Simulation summary

Compound	Space group	Case	Method	Remark	Result
InYS$_{2}$	R$\bar{3}$m, #166	wavelength: 355, thickness: 2000, diameter: 50, bias: 3, gap: HSE06, bands: semilocal	a photodiode's simulation (drift-diffusion, with HSE06's gap and AMSET on r2SCAN's bands)	-	photodiode bandwidth 1.64 GHz; quantum efficiency at 355 nm 100 %; bandwidth-efficiency product 1.64 GHz; saturation current density 224.3 A/cm²
GaCdAsS	R3m, #160	wavelength: 530, thickness: 600, diameter: 10, bias: 0.5, gap: G0W0, bands: semilocal	a photodiode's simulation (drift-diffusion, with G0W0's gap and AMSET on r2SCAN's bands)	-	photodiode bandwidth 90.95 GHz; quantum efficiency at 530 nm 97 %; bandwidth-efficiency product 88.58 GHz; saturation current density 13542.1 A/cm²
w-AlN	-	wavelength: 193, thickness: 2000, diameter: 80, bias: 5, gap: HSE06, bands: semilocal	a photodiode's simulation (drift-diffusion, with HSE06's gap and AMSET on r2SCAN's bands)	-	photodiode bandwidth 15.12 GHz; quantum efficiency at 193 nm 100 %; bandwidth-efficiency product 15.12 GHz; saturation current density 1677.2 A/cm²
rock-salt BaSe	Fm-3m	wavelength: 355, thickness: 2000, diameter: 80, bias: 5, gap: HSE06, bands: semilocal, electron mobility: 42, hole mobility: 22, shift: 0.59	a photodiode's simulation (drift-diffusion from r2SCAN+rVV10 and HSE06, with an input set by hand)	with an input set by hand	photodiode bandwidth 3.19 GHz; quantum efficiency at 355 nm 99 %; bandwidth-efficiency product 3.16 GHz; saturation current density 388.2 A/cm²
W$_{2}$ZrO$_{8}$	P$\bar{3}$m1, #164	wavelength: 193, thickness: 1200, diameter: 40, bias: 3, gap: HSE06, bands: semilocal	a photodiode's simulation (drift-diffusion, with HSE06's gap and AMSET on r2SCAN's bands)	-	photodiode bandwidth 6.46 GHz; quantum efficiency at 193 nm 100 %; bandwidth-efficiency product 6.46 GHz; saturation current density 649.1 A/cm²
HfTaN3	R-3	wavelength: 355, thickness: 2000, diameter: 80, bias: 5, gap: HSE06, bands: semilocal	a photodiode's simulation (drift-diffusion, with HSE06's gap and AMSET on r2SCAN's bands)	-	photodiode bandwidth 2.00 GHz; quantum efficiency at 355 nm 100 %; bandwidth-efficiency product 2.00 GHz; saturation current density 1221.9 A/cm²
CdHgAsI	Pna2$_{1}$, #33	wavelength: 355, thickness: 2000, diameter: 80, bias: 5, gap: HSE06, bands: semilocal	a photodiode's simulation (drift-diffusion, with HSE06's gap and AMSET on r2SCAN's bands)	-	photodiode bandwidth 3.87 GHz; quantum efficiency at 355 nm 100 %; bandwidth-efficiency product 3.87 GHz; saturation current density 229.1 A/cm²
SnBi$_{2}$S$_{4}$	P6$_{3}$mc, #186	wavelength: 940, thickness: 800, diameter: 10, bias: 2.8, gap: HSE06, bands: hse06	a photodiode's simulation (drift-diffusion, with HSE06's gap and carriers and r2SCAN+rVV10's spectrum)	-	photodiode bandwidth 11.13 GHz; quantum efficiency at 940 nm 98 %; bandwidth-efficiency product 10.95 GHz; saturation current density 13613.6 A/cm²
Sr2CeS4	Pbam	-	a photodiode's simulation (drift-diffusion, with HSE06's gap and AMSET on r2SCAN's bands)	for evenly absorbed light, since the calculation absorbs none	photodiode bandwidth 0.09 GHz; saturation current density 24.4 A/cm²
Cd4SeS3	P-4m2	wavelength: 405, thickness: 500, diameter: 20, bias: 1.2, gap: HSE06, bands: semilocal	a photodiode's simulation (drift-diffusion, with HSE06's gap and AMSET on r2SCAN's bands)	-	photodiode bandwidth 34.90 GHz; quantum efficiency at 405 nm 99 %; bandwidth-efficiency product 34.56 GHz; saturation current density 5777.7 A/cm²
GaScYSbO$_{7}$	Ima2, #46	wavelength: 248, thickness: 2000, diameter: 50, bias: 3, gap: HSE06, bands: semilocal	a photodiode's simulation (drift-diffusion, with HSE06's gap and AMSET on r2SCAN's bands)	-	photodiode bandwidth 1.51 GHz; quantum efficiency at 248 nm 61 %; bandwidth-efficiency product 0.92 GHz; saturation current density 738.9 A/cm²
β-GaS	-	-	a photodiode's simulation (drift-diffusion, with HSE06's gap and AMSET on r2SCAN's bands)	for evenly absorbed light, since the calculation absorbs none	photodiode bandwidth 22.87 GHz; saturation current density 5451.8 A/cm²
SrPb4Te5	I4/mmm	-	a photodiode's simulation (drift-diffusion, with HSE06's gap and carriers and r2SCAN+rVV10's spectrum)	-	photodiode bandwidth 35.16 GHz; bandwidth-efficiency product 35.16 GHz; saturation current density 37184.0 A/cm²; quantum efficiency at 850 nm 100 %
KZnGaAs2	Pnma	wavelength: 940, thickness: 600, diameter: 5, bias: 1.2, gap: HSE06, bands: hse06	a photodiode's simulation (drift-diffusion, with HSE06's gap and carriers and r2SCAN's spectrum)	-	photodiode bandwidth 24.72 GHz; quantum efficiency at 940 nm 78 %; bandwidth-efficiency product 19.27 GHz; saturation current density 8458.6 A/cm²
Tl2HgS4	I-4	wavelength: 940, thickness: 800, diameter: 10, bias: 2.8, gap: HSE06, bands: hse06, shift: -0.25	a photodiode's simulation (drift-diffusion from r2SCAN+rVV10 and HSE06, with an input set by hand)	with an input set by hand	photodiode bandwidth 26.12 GHz; quantum efficiency at 940 nm 99 %; bandwidth-efficiency product 25.73 GHz; saturation current density 8218.4 A/cm²
NaSbTeO$_{6}$	P321, #150	wavelength: 248, thickness: 2000, diameter: 80, bias: 5, gap: HSE06, bands: semilocal	a photodiode's simulation (drift-diffusion, with HSE06's gap and AMSET on r2SCAN's bands)	-	photodiode bandwidth 6.39 GHz; bandwidth-efficiency product 6.39 GHz; saturation current density 381.9 A/cm²
Ga$_{6}$GeAs$_{4}$Se$_{5}$	C2, #5	wavelength: 580, thickness: 500, diameter: 5, bias: 0, gap: HSE06, bands: semilocal, shift: -0.2	a photodiode's simulation (drift-diffusion from r2SCAN+rVV10 and HSE06, with an input set by hand)	with an input set by hand	photodiode bandwidth 39.13 GHz; quantum efficiency at 580 nm 99 %; bandwidth-efficiency product 38.75 GHz; saturation current density 5112.6 A/cm²
Ga$_{27}$Cs$_{8}$Sb$_{19}$	R3, #146	wavelength: 670, thickness: 2000, diameter: 20, bias: 3, gap: HSE06, bands: semilocal	a photodiode's simulation (drift-diffusion, with HSE06's gap and AMSET on r2SCAN's bands)	-	photodiode bandwidth 2.28 GHz; quantum efficiency at 670 nm 100 %; bandwidth-efficiency product 2.28 GHz; saturation current density 160.6 A/cm²
BiNaO$_{2}$	C2/c, #15	wavelength: 430, thickness: 400, diameter: 20, bias: 0.8, gap: HSE06, bands: semilocal	a photodiode's simulation (drift-diffusion, with HSE06's gap and AMSET on r2SCAN's bands)	-	photodiode bandwidth 12.73 GHz; quantum efficiency at 430 nm 71 %; bandwidth-efficiency product 8.99 GHz; saturation current density 4379.2 A/cm²
Sn$_{2}$Cs$_{2}$O$_{3}$	I2$_{1}$3, #199	wavelength: 355, thickness: 2000, diameter: 50, bias: 3, gap: HSE06, bands: semilocal	a photodiode's simulation (drift-diffusion, with HSE06's gap and AMSET on r2SCAN's bands)	-	photodiode bandwidth 2.74 GHz; quantum efficiency at 355 nm 100 %; bandwidth-efficiency product 2.74 GHz; saturation current density 103.8 A/cm²
GeTe2O8	Cc	wavelength: 266, thickness: 1200, diameter: 40, bias: 3, gap: HSE06, bands: semilocal	a photodiode's simulation (drift-diffusion, with HSE06's gap and AMSET on r2SCAN's bands)	-	photodiode bandwidth 8.76 GHz; quantum efficiency at 266 nm 100 %; bandwidth-efficiency product 8.76 GHz; saturation current density 843.9 A/cm²
SiS2	P42/mcm	wavelength: 248, thickness: 2000, diameter: 50, bias: 3, gap: HSE06, bands: semilocal, shift: 0.05	a photodiode's simulation (drift-diffusion from r2SCAN and HSE06, with an input set by hand)	with an input set by hand	photodiode bandwidth 5.08 GHz; quantum efficiency at 248 nm 75 %; bandwidth-efficiency product 3.84 GHz; saturation current density 546.4 A/cm²
In$_{2}$CaSrBa$_{2}$Sb$_{2}$O$_{12}$	P1, #1	wavelength: 266, thickness: 1200, diameter: 40, bias: 3, gap: HSE06, bands: semilocal	a photodiode's simulation (drift-diffusion, with HSE06's gap and AMSET on r2SCAN's bands)	-	photodiode bandwidth 8.07 GHz; quantum efficiency at 266 nm 100 %; bandwidth-efficiency product 8.07 GHz; saturation current density 1395.2 A/cm²
AlSiCN	Pmn2$_{1}$, #31	wavelength: 248, thickness: 2000, diameter: 50, bias: 3, gap: HSE06, bands: semilocal	a photodiode's simulation (drift-diffusion, with HSE06's gap and AMSET on r2SCAN's bands)	-	photodiode bandwidth 19.13 GHz; quantum efficiency at 248 nm 63 %; bandwidth-efficiency product 12.07 GHz; saturation current density 2218.1 A/cm²